When the (211) surface of Hf6In2N [Fm-3m] is calculated with DFT-r2SCAN, the workfunction is 3.8 eV.

We ran DFT-r2SCAN on the (20-21) surface of Tb2NiSi3 [P6/mmm] (no spin) and found that its workfunction is 3.8 eV.

When the (111) surface of Mg5In3 [Fmmm] is calculated with r²SCAN+rVV10, the workfunction is 3.9 eV.

When a (11$\bar{2}$2)-oriented Ca5 Cu1 Pb3 surface [P6$_{3}$/mcm] is calculated with DFT-PBEsol, the workfunction is 3.1 eV.

When a (211)-oriented Al1 Cu8 surface [I4/mmm] is calculated with DFT-r2SCAN, the workfunction is 4.5 eV.

When a (01$\bar{1}$1)-oriented strontium digermanide surface [P$\bar{3}$m1] is calculated with r²SCAN+rVV10, the workfunction is 3.8 eV.

When a (201)-oriented Ba1 Pb1 Rh1 surface [Pnma] is calculated with r²SCAN+rVV10, the workfunction is 2.9 eV.

We ran DFT-r2SCAN on the (10-12) surface of ScTi2N3 [P-3m1] and found that its workfunction is 2.5 eV.

We ran r²SCAN+rVV10 on the (311) surface of Fe5B2 [C2/c] and found that its workfunction is 4.6 eV.

When a (116)-oriented Co2 Ge2 La1 surface [I4/mmm] is calculated with DFT-r2SCAN, the workfunction is 3.8 eV.

We ran DFT-r2SCAN on a (110)-oriented Cu3Au-type VIr$_{3}$ surface and found that its workfunction is 4.6 eV.

When a (211)-oriented C15 ZrZn$_{2}$ surface [Fd$\bar{3}$m] is calculated with DFT-r2SCAN, the workfunction is 4.0 eV.

When the (201) surface of Nb2FeB2 [P4/mbm] is calculated with DFT-r2SCAN, the workfunction is 4.4 eV.

When a (10$\bar{1}$)-oriented Pd5 Se4 surface [P2$_{1}$/c] is calculated with DFT-r2SCAN, the workfunction is 5.3 eV.

When a (015)-oriented Li4 Sn3 surface [Immm] is calculated with DFT-r2SCAN, the workfunction is 3.7 eV.

We ran DFT-r2SCAN on a (010)-oriented Ba2 Ge3 surface [Cmcm] and found that its workfunction is 1.9 eV.

When a (111)-oriented Gd2 In1 Ni2 surface [Cmmm] is calculated with DFT-r2SCAN, the workfunction is 3.5 eV.

We ran DFT-r2SCAN on the (10-14) surface of Hf2NbC [R-3m] and found that its workfunction is 3.7 eV.

We ran DFT-r2SCAN on a (201)-oriented osmium diselenide surface [Pa$\bar{3}$] and found that its workfunction is 5.0 eV.

We ran r²SCAN+rVV10 on the (131) surface of Sc3Sb2Se [C2/m] and found that its workfunction is 3.7 eV.

When the (106) surface of Ti6TaRh5 [P4/mmm] is calculated with DFT-r2SCAN, the workfunction is 4.3 eV.

We ran DFT-r2SCAN on a (0001)-oriented Pd1 Pr1 Sb1 surface [P6$_{3}$/mmc] and found that its workfunction is 2.0 eV.

We ran DFT-r2SCAN on a (111)-oriented Fe2 Sc1 surface [Fd$\bar{3}$m] and found that its workfunction is 3.1 eV.

We ran DFT-r2SCAN on the (51-1) surface of Fe8Co3 [C2/m] and found that its workfunction is 4.9 eV.

We ran DFT-r2SCAN on a (01$\bar{1}$8)-oriented Al3 Co4 Ti1 surface [R$\bar{3}$m] and found that its workfunction is 4.8 eV.

We ran DFT-r2SCAN on a (21$\bar{3}$0)-oriented Bi3 Cu1 Ti5 surface [P6$_{3}$/mcm] and found that its workfunction is 4.0 eV.

When a (10$\bar{1}$3)-oriented Cu1 Ga1 Mn1 surface [P6$_{3}$/mmc] is calculated with DFT-r2SCAN, the workfunction is 4.2 eV.

When the (110) surface of BaHg2O3 [Immm] is calculated with DFT-r2SCAN, the workfunction is 4.3 eV.

We ran DFT-r2SCAN on a (111)-oriented L12 TiIr$_{3}$ surface and found that its workfunction is 5.0 eV.

When a (130)-oriented N5 Ta1 Y4 surface [I4] is calculated with DFT-r2SCAN, the workfunction is 1.7 eV.

When the (331) surface of CsCrN2 [Fd-3m] is calculated with DFT-r2SCAN, the workfunction is 2.0 eV.

When a (012)-oriented Er3 Ni6 Sn5 surface [Immm] (no spin) is calculated with DFT-r2SCAN, the workfunction is 4.0 eV.